First-principles data

Within M05-2X, beta-Ge3N4 in P63/m is found to have a computed band gap of 7.13 eV.